Crystal  System  Method  Remark  Result
an intermediate of the gas-phase oxidative addition Ir(C2H4)Cp + CH4 → IrH(C2H4)(CH3)Cp  singlet, with both the old and the new bonds  PW6B95-D3(BJ)//ωB97X-D3(BJ)  not checked against measurements  H$_{rel}$ (298 K, separated reactants as zero) -23.3 kJ mol⁻¹
bare (111)-oriented palladium surface  surface Pd atom (bonded to 9 Pd, and to Cl of the adsorbate; level with the adsorbate-free surface's top heavy atom; one of 2 alike) beside intact adsorbed MoO2Cl2, at a coverage of 0.95/nm²  r2SCAN ΔSCF on r2SCAN+rVV10 geometries  its lab check passed, but had no case like this; at best metastable, as a reacted form is lower  Pd 3d5/2 binding energy (referenced to the Fermi level, calibrated to one measured line) 335.20 eV; Pd 3d5/2 binding energy shift relative to the substrate peak 0.11 eV; Pd 3d5/2 core-level shift excluding final-state screening, relative to the same line of the substrate 0.01 eV; final-state term of ΔE$_B$(Pd 3d5/2) relative to the substrate peak 0.10 eV
reaction CH3C(CH2)CH2* → tmm* + H* on Al/Cu-terminated η2-CuAl(001) (axes b < c < a)  tmm: trimethylenemethane  RPBE//rev-vdW-DF2  the barrier may be too low, as DFT didn't follow the whole path  reaction barrier measured from the adsorbed reactant 1.00 eV
near-interface V_As at the cation-terminated In$_{0.5}$Ga$_{0.5}$As(001)/Al$_2$O$_3$ interface  7.9 Å deep in In$_{0.5}$Ga$_{0.5}$As, measured from interface 1 (upper cation-terminated (001) face of In$_{0.5}$Ga$_{0.5}$As against Al$_2$O$_3$), 2 Ga + 2 In neighbours  HSE06 hybrid DFT  one site in one model; one charge is only metastable; the defect moves or rebonds away from this site; not converged with the cell's size; this method missed its lab check  -1/-3 CTL relative to the In$_{0.5}$Ga$_{0.5}$As VBM 1.07 eV; energy from the -1/-3 defect transition level up to the In$_{0.5}$Ga$_{0.5}$As CBM -0.55 eV; (-1/-3) charge transition level above the a-Al$_2$O$_3$ VBM 3.47 eV; CTL (-1/-3) depth below the a-Al$_2$O$_3$ CBM 1.96 eV; -2/-3 CTL relative to the In$_{0.5}$Ga$_{0.5}$As VBM 0.98 eV; energy from the -2/-3 defect transition level up to the In$_{0.5}$Ga$_{0.5}$As CBM -0.46 eV